{"compound": "SnS2 on MoTe2", "method": "r²SCAN+rVV10", "remark": "unreliable, as it has next to no gap", "binding energy [meV/Å²]": 14.56, "spacing [Å]": 3.648, "interface dipole [eV]": 0.053}
{"compound": "V2C(010) (Pbcn)/CuGaSe2(101) (I-42d)", "method": "r²SCAN+rVV10", "remark": "this method failed a lab check: work of separation", "work of separation [J/m²]": 2.39}
{"compound": "F-43m TmNiSb(100) on P4/nmm AgLaOS(001)", "method": "r²SCAN+rVV10", "work of separation [J/m²]": 1.78, "shortest distance across [Å]": 2.22, "interface dipole [eV]": -0.09}
{"compound": "β-Al1.5In0.5O3/β-AlIn0.25Ga0.75O3 grown on β-AlIn0.25Ga0.75O3(010)", "method": "a dielectric-dependent hybrid + SOC", "remark": "this method failed a lab check: barrier for holes", "hole barrier from the first layer into the second [eV]": -0.172}
{"compound": "AgLaOS(001) (P4/nmm)/Si3Ge(110) (P-4m2) [diamond structure (100)]", "method": "r²SCAN+rVV10", "shortest distance across [Å]": 2.16, "interface dipole [eV]": -1.53}
{"compound": "P6/mmm TaB2(10-11) on P63/mmc NbSe2(0001)", "method": "r²SCAN+rVV10", "work of separation [J/m²]": 1.02, "shortest distance across [Å]": 2.21, "contact potential [eV]": -1.26}
{"compound": "Pnma NiSi(111) on I4/mmm KAgO(110)", "method": "r²SCAN+rVV10 with HSE06 band edges", "remark": "this method failed a lab check: a barrier's change between two metals on one substrate", "electron barrier [eV]": 0.61, "hole barrier [eV]": 2.35}
{"compound": "CuAl2(110) (I4/mcm)/BiNbO4(010) (Pnna)", "method": "r²SCAN+rVV10", "remark": "this method failed a lab check: work of separation", "work of separation [J/m²]": 1.85}
{"compound": "film of Ni(001) on tetragonal zirconia-type ZrO2(001)", "method": "r²SCAN+rVV10", "spacing [Å]": 1.57}
{"compound": "I-4 ZnAl2Te4(100) on I4/mmm Ba2ZnN2(001)", "method": "r²SCAN+rVV10 with HSE06 band edges", "valence offset (film less substrate) [eV]": -1.19, "conduction offset (film less substrate) [eV]": -0.18}
{"compound": "Cu3Au(100) (Pm-3m)/GdTaO4(001) (P2/c)", "method": "r²SCAN+rVV10", "remark": "this method failed a lab check: work of separation", "work of separation [J/m²]": 1.12}
{"compound": "film of Bi(0001) on Ti2N(101)", "method": "r²SCAN+rVV10", "work of separation [J/m²]": 1.80, "contact angle [degrees]": 0, "spacing [Å]": 1.71}
{"compound": "film of NiAs on Ga2AsP(001)", "method": "r²SCAN", "interface energy [J/m²]": 1.04}
{"compound": "film of PtIn2 on diamond(111)", "method": "r²SCAN with HSE06 band edges", "remark": "this method failed its lab check", "electron barrier [eV]": 4.42, "hole barrier [eV]": 0.88}
{"compound": "Pd(111) (Fm-3m) contact on Y2MoO6(110) (C2/c)", "method": "r²SCAN+rVV10 with HSE06 band edges", "remark": "this method failed a lab check: a barrier's change between two metals on one substrate", "electron barrier [eV]": 1.32, "hole barrier [eV]": 2.01}
{"compound": "film of MoAl5 on InAlP2(001)", "method": "r²SCAN with HSE06 band edges", "remark": "this method failed its lab check", "electron barrier [eV]": 1.18, "hole barrier [eV]": 1.05}
{"compound": "Zr impurity at the Ni site of the NiSi2(110)/Si(110) heterointerface", "system": "2D concentration of 0.8×10¹⁴ atoms per cm²", "method": "r²SCAN", "remark": "another sort of site lies lower; an idealized interface; this method failed its lab check", "segregation energy (from the interior of NiSi2) [eV]": -1.40, "shift of the electron barrier (doped less clean) [eV]": -0.07}
{"compound": "P63/mmc WS2(0001) on Fm-3m KI(100)", "method": "r²SCAN+rVV10 with HSE06 band edges", "valence offset (film less substrate) [eV]": 0.68, "conduction offset (film less substrate) [eV]": -2.53}
{"compound": "film of PdGa5 on AlP(001)", "method": "r²SCAN", "interface energy [J/m²]": 0.51}
{"compound": "CoSn(0001) (P6/mmm) contact on SmSF(001) (P4/nmm)", "method": "r²SCAN+rVV10 with HSE06 band edges", "remark": "this method failed a lab check: a barrier's change between two metals on one substrate; 4f levels left out", "electron barrier [eV]": -0.06, "hole barrier [eV]": 2.10}
{"compound": "film of Pb(111) on corundum-type Al2O3(11−20)", "method": "r²SCAN+rVV10", "spacing [Å]": 2.57}
{"compound": "R-3m HgIn(11-20) on P63/mmc SrCuAs(10-10)", "method": "r²SCAN+rVV10", "remark": "this method failed a lab check: work of separation", "work of separation [J/m²]": 1.14}
{"compound": "film of BaSi on 4H-SiC(000-1)", "method": "r²SCAN", "interface energy [J/m²]": 1.72}
{"compound": "film of TiSi2 on CdZnTe2(001)", "method": "r²SCAN", "interface energy [J/m²]": 1.09}
{"compound": "VFeSb(100) (F-43m)/Cu2ZnSnSe4(100) (I-4)", "method": "r²SCAN+rVV10", "work of separation [J/m²]": 1.86, "shortest distance across [Å]": 2.39, "interface dipole [eV]": -0.83}
{"compound": "InSe(0001) (R3m)/Sr2Ge(100) (Pnma) interface", "method": "r²SCAN+rVV10 with HSE06 band edges", "valence offset (film less substrate) [eV]": -1.36, "conduction offset (film less substrate) [eV]": -1.01}
{"compound": "HfB2(10-11) (P6/mmm)/ScNbO4(010) (P2/c)", "method": "r²SCAN+rVV10", "shortest distance across [Å]": 1.45, "interface dipole [eV]": 0.44}
{"compound": "GaAs0.6875Sb0.3125/AlAs0.6875Sb0.3125 grown on AlAs0.6875Sb0.3125(001)", "method": "HSE06 + SOC", "electron barrier from the first layer into the second [eV]": 0.364, "hole barrier from the first layer into the second [eV]": 0.473, "calculated first layer's gap [eV]": 0.762, "calculated second layer's gap [eV]": 1.599}
{"compound": "BaTe2(101) (I4/mcm)/ZnAl2Se4(100) (I-4) interface", "method": "r²SCAN+rVV10 with HSE06 band edges", "valence offset (film less substrate) [eV]": 1.51, "conduction offset (film less substrate) [eV]": -0.64}
{"compound": "C2/m CoGe(001) on I4/mmm Sr3Ti2O7(001)", "method": "r²SCAN+rVV10", "remark": "this method failed a lab check: work of separation", "work of separation [J/m²]": 1.54}
{"compound": "InP/Al0.3125Ga0.6875As0.625Sb0.375 grown on InP(001)", "method": "HSE06 + SOC", "electron barrier from the first layer into the second [eV]": 0.374, "hole barrier from the first layer into the second [eV]": -0.677, "calculated first layer's gap [eV]": 1.384, "calculated second layer's gap [eV]": 1.082}
{"compound": "film of Ca2In on 3C-SiC(110)", "method": "r²SCAN", "interface energy [J/m²]": 1.80}